Calculated properties

## MoCl<sub>4</sub>* dissociation to MoCl<sub>3</sub>* + Cl* on NH/Mo(110) with 10.7 NH species/nm², cell cross-section 1.12 nm^2
rev-vdW-DF2 results
Mo-Cl distance in the transition state (breaking bond): 3.00 Å
magnitude of the transition state's imaginary frequency (rigid slab): 73 cm-1
net Bader charge on the adsorbate in the transition state: -1.08 e

## MoCl<sub>4</sub>* + H* -> MoCl<sub>3</sub>* + HCl* step on the Si-terminated tetragonal MoSi<sub>2</sub>(112) slab
rev-vdW-DF2 results
remark: the barrier may be too low, as DFT didn't follow the whole path
Mo-Cl distance in the transition state (breaking bond): 3.32 Å
Cl-H distance in the transition state (forming bond): 1.32 Å
magnitude of the transition state's imaginary frequency (rigid slab): 39 cm-1
net Bader charge on the adsorbate in the transition state: -0.79 e
zero-point correction to the forward barrier: -0.01 eV

## the reaction Mo(HCl)(NH2)Cl3* → Mo(NH2)Cl3* + HCl* on Mo/N-terminated β-Mo2N(001)
rev-vdW-DF2 results
Mo-Cl distance in the transition state (breaking bond): 4.04 Å
magnitude of the transition state's imaginary frequency (rigid slab): 19 cm-1
net Bader charge on the adsorbate in the transition state: -1.13 e
zero-point correction to the forward barrier: -0.01 eV

## elementary step MoO<sub>2</sub>Cl<sub>2</sub>(ads) + H(ads) → MoO<sub>2</sub>Cl(ads) + HCl(ads) on the Si-terminated (110) surface of Mo<sub>3</sub>Si
rev-vdW-DF2 results
Mo-Cl distance in the transition state (breaking bond): 3.50 Å
Cl-H distance in the transition state (forming bond): 1.50 Å
magnitude of the transition state's imaginary frequency (rigid slab): 309 cm-1
net Bader charge on the adsorbate in the transition state: -1.97 e
zero-point correction to the forward barrier: -0.11 eV

## MoOCl<sub>2</sub>(a) → MoOCl(a) + Cl(a) on the Si-terminated (110) face of Mo<sub>5</sub>Si<sub>3</sub>
rev-vdW-DF2 results
remark: the barrier may be too low, as DFT didn't follow the whole path; the saddle is mainly another motion than the bond's breaking
Mo-Cl distance in the transition state (breaking bond): 3.90 Å
magnitude of the transition state's imaginary frequency (rigid slab): 43 cm-1
net Bader charge on the adsorbate in the transition state: -1.38 e
zero-point correction to the forward barrier: -0.03 eV